Simulation summary

| Formula | Case | Functional | Remark | Result |
|---|---|---|---|---|
| gaseous Co(CO)3(NO)⁻ | doublet, anion of: tricarbonyl(nitrosyl)cobalt | ωB97X-D3(BJ) | - | Hirshfeld spin pop. per CO ligand (max) 0.10; Hirshfeld spin population on the nitrosyl ligand 1.23 |
| gaseous Fe(CO)4(NH3)⁺ | doublet, cation of: amminetetracarbonyliron | ωB97X-D3(BJ) | - | Hirshfeld spin pop. per CO ligand (max) 0.02; Hirshfeld spin population ρ$_s$(NH₃) 0.01 |
| gaseous W(CO)4(N2)⁺ | doublet, cation of: tetracarbonyl(dinitrogen)tungsten | ωB97X-D3(BJ) | - | Hirshfeld spin pop. per CO ligand (max) 0.12; Hirshfeld spin population on the dinitrogen ligand 0.04 |
| gaseous W(CO)4(CNMe)⁻ | doublet, anion of: tetracarbonyl(methyl isocyanide)tungsten | ωB97X-D3(BJ) | - | Hirshfeld spin pop. per CO ligand (max) 0.20; Hirshfeld spin population on the methyl isocyanide ligand 0.30 |
| gaseous Mo(CO)4(NH3)⁺ | doublet, cation of: amminetetracarbonylmolybdenum | ωB97X-D3(BJ) | - | Hirshfeld spin pop. per CO ligand (max) 0.12; Hirshfeld spin population ρ$_s$(NH₃) 0.02 |
| gaseous W(CO)5(N2)⁺ | doublet, cation of: pentacarbonyl(dinitrogen)tungsten | ωB97X-D3(BJ) | - | Hirshfeld spin pop. per CO ligand (max) 0.12; Hirshfeld spin population on the dinitrogen ligand 0.06 |
| gaseous W(CO)4(NCMe)⁺ | doublet, cation of: (acetonitrile)tetracarbonyltungsten | ωB97X-D3(BJ) | - | Hirshfeld spin pop. per CO ligand (max) 0.18; Hirshfeld spin population on the acetonitrile ligand 0.04 |
| gaseous Mo(CO)4(SMe2)⁻ | doublet, anion of: tetracarbonyl(dimethyl sulfide)molybdenum | ωB97X-D3(BJ) | - | Hirshfeld spin pop. per CO ligand (max) 0.27; Hirshfeld spin population on the dimethyl sulfide ligand 0.07 |
| gaseous Fe(CO)3(CNMe)⁺ | doublet, cation of: tricarbonyl(methyl isocyanide)iron | ωB97X-D3(BJ) | a ground state's spin is unsure | Hirshfeld spin pop. per CO ligand (max) -0.02; Hirshfeld spin population on the methyl isocyanide ligand -0.01 |
| gaseous Ni(CO)3(SMe2)⁺ | doublet, cation of: tricarbonyl(dimethyl sulfide)nickel | ωB97X-D3(BJ) | - | Hirshfeld spin pop. per CO ligand (max) 0.03; Hirshfeld spin population on the dimethyl sulfide ligand 0.06 |
| gaseous Ru(CO)3(NH3)⁺ | doublet, cation of: amminetricarbonylruthenium | ωB97X-D3(BJ) | - | Hirshfeld spin pop. per CO ligand (max) 0.01; Hirshfeld spin population ρ$_s$(NH₃) 0.01 |
| gaseous Rh(CO)2(NO)⁺ | doublet, cation of: dicarbonyl(nitrosyl)rhodium | ωB97X-D3(BJ) | - | Hirshfeld spin pop. per CO ligand (max) 0.04; Hirshfeld spin population on the nitrosyl ligand 0.79 |
| gaseous W(CO)4(OH2)⁺ | doublet, cation of: aquatetracarbonyltungsten | ωB97X-D3(BJ) | - | Hirshfeld spin pop. per CO ligand (max) 0.17; Hirshfeld spin population on the aqua ligand 0.01 |
| gaseous Ni(CO)2(NMe3)⁺ | doublet, cation of: dicarbonyl(trimethylamine)nickel | ωB97X-D3(BJ) | - | Hirshfeld spin pop. per CO ligand (max) 0.03; Hirshfeld spin population on the trimethylamine ligand 0.05 |
| gaseous W(CO)5(CNMe)⁺ | doublet, cation of: pentacarbonyl(methyl isocyanide)tungsten | ωB97X-D3(BJ) | - | Hirshfeld spin pop. per CO ligand (max) 0.11; Hirshfeld spin population on the methyl isocyanide ligand 0.07 |
| gaseous Mn(MeCp)(CO)3⁻ | doublet, anion of: tricarbonyl(methylcyclopentadienyl)manganese | ωB97X-D3(BJ) | a structure keeps a stray imaginary mode; the ion is at best metastable | Hirshfeld spin pop. per CO ligand (max) 0.09 |